Calculated properties

monoclinic HfO2, defect pair of Zr at the Hf position and Ti at the Hf position, charge -1, spin 1/2, about C1 symmetry, nucleus: Hf with 7 O at 2.05 to 2.25 Å, 3.41 Å from the atom with the most spin by DD-PBE0 on HSE06 geometries → atomic spin population (Voronoi partitioning) 0.003 electrons
second intermediate in the aqueous cleavage of the Si-Si bond of SiH3-SiH3 (a cluster model of silicon) by water, 6 further explicit waters, in pure water, associative path; at this point: with the bond broken and a new group on the center by ωB97M-V/SMD//B3LYP-D4 → IAO charge on the central Si atom 1.00 e, IAO atomic charge on the departing Si atom -0.21 e, Si–O Wiberg index for the newly created bond 0.74
4H-SiC (space group P63mc), Cl on C's site next to P on Si's site, 4H polytype, charge 0, Cs symmetry, local vibrational mode: the 2nd highest of 3, mostly of atoms other than the defect's P, in a phonon gap by RPBE at r2SCAN's lattice (remark: its lab check passed, but had no case like this) → harm. freq. 662 cm^-1
AlTi (space group P4/mmm, tetragonal), Ar at a vacancy trap on the Al sublattice, Ar next to 4 Ti and 4 Al, including the vacancy's formation, Ar taken from Ar gas, removed Al referred to the pure element by DFT-r2SCAN (remark: not checked against measurements; run without spin, though r2SCAN would give the crystal moments) → heat of solution without zero-point correction 6.95 eV, ZPE-corrected solution energy 6.98 eV
amorphous In-Ga-Zn oxide (In:Ga:Zn = 3:2:1), O atom (bonded to 2 In and 1 Ga at 1.84 to 2.10 Å), defect-free, quenched sample 4 by DFT-r2SCAN (remark: such values missed their lab check; a learned potential made the glass; the sign means little, as η is near 1) → NQCC C_Q for ¹⁷O 4.52 MHz, quadrupolar asymmetry parameter η_Q 0.91
the gas-phase protolysis Ta(OH)3I2 + H2O → Ta(OH)4I + HI by PBE0-D3(BJ)//ωB97X-D3(BJ) (remark: the same calculation in ωB97M-V missed its lab check on activation energies) → H(TS) − ΣH(isolated starting reactants) at 298 K for step 1 of 2 on the singlet path -24.4 kJ mol⁻¹
Cl_Si at the coherent C54-TiSi2(001)/O-terminated SiO2(0001) (α-quartz) interface, substituting for Si on the interface plane, one solute atom per 0.59 nm², matched at 1:1 surface cells, rotated by 0.1°, SiO2 strained by -2.9% and -3.4%, with a the shortest axis and c the longest by DFT-r2SCAN (remark: not checked against measurements; an idealized interface, with no sites tried inside the SiO2; the solute relaxes over 1 Å off that site) → solute binding energy relative to a substitutional site in bulk TiSi2, negative if bound -1.39 eV
interstitial manganese within the layer of free-standing single-layer 2H-MoTe2 by r2SCAN+rVV10+SOC (remark: such values missed their lab check) → (0/1+) donor level above the valence band 0.12 eV, (0/1+) donor level below the conduction band 0.92 eV, (+1/0) charge transition level relative to the vacuum level -4.82 eV, (1-/0) acceptor level above the valence band 1.15 eV, (1-/0) acceptor level below the conduction band -0.11 eV, (0/-1) charge transition level relative to the vacuum level -3.80 eV
free-standing single-layer hexagonal BN, one impact of a neutral 5 eV H atom, incident along the normal, aimed at a point 0.1 Å from the highest B atom, on a line that passes 0.10 Å from B at the top and 1.38 Å from N at the top, slab at 0 K, depths below the host's highest atom, negative above it by r2SCAN molecular dynamics (remark: one trajectory, not a mean) → projectile depth position (t = 0.3 fs) -2.81 Å, projectile depth position (t = 2.3 fs) -2.18 Å, projectile depth position (t = 4.4 fs) -1.55 Å, projectile depth position (t = 7 fs) -0.86 Å, projectile depth position (t = 7.4 fs) -0.82 Å, projectile depth position (t = 10.5 fs) -1.38 Å
NTi (space group Fm-3m, cubic), ordered substitutional alloy with Ta occupying 1/8 of the Ti sites, neutral Ti7TaN8 cell of symmetry Fm-3m, in tension along [100], other stresses relaxed by RPBE → true stress at 1% tensile strain 4.70 GPa, true stress at 2.5% tensile strain 11.0 GPa, true stress at 5% tensile strain 19.1 GPa, true stress at 7.5% tensile strain 24.7 GPa, true stress at 10% tensile strain 27.5 GPa, true stress at 12.5% tensile strain 28.2 GPa
Re (space group P63/mmc, hexagonal), F diffusing interstitially, in the fastest direction, along [001], under 1 bar of F2, as if the solution stayed dilute and no compound formed by RPBE + harmonic transition-state theory on rescaled r2SCAN geometries and vibrations (remark: not checked against measurements; reaching this path from the most stable site may cost more) → common logarithm of the permeability coefficient in atoms per metre per second at 100 °C -27.2, common logarithm of the permeability coefficient in atoms per metre per second at 400 °C -7.3, common logarithm of the permeability coefficient in atoms per metre per second at 800 °C 2.0
a-InGaZnO (In:Ga:Zn = 1:1:2), O atom (bonded to 1 In, 1 Ga and 2 Zn; 3.94 Å from the defect) at an O vacancy holding one H (charge +1; as H on metal; the missing O was bonded to 1 In and 2 Zn; nearest metals Zn at 1.9 Å, Zn at 1.9 Å, In at 2.8 Å, Ga at 3.2 Å and Ga at 3.4 Å) by HSE06 on r2SCAN geometries (remark: such values missed their lab check; a learned potential made the glass) → NQCC C_Q for ¹⁷O -3.14 MHz